DFT results

We ran r2SCAN+rVV10 on α-P4S4 and found that its E_latt is 108.7 kJ/mol.